Within r2SCAN+rVV10, Hf0.75Zr0.25O2:Ge (Pca2₁, Ge on 3.12% of cation sites) (cell and ions relaxed to zero stress, single Hf23Zr8GeO64 SQS cell) is found to have a mean Born dynamical charge of Ge of 4.41 e, a mean Born dynamical charge of Hf of 5.22 e, a mean Born dynamical charge of Zr of 5.30 e and a mean Born dynamical charge of O of -2.61 e.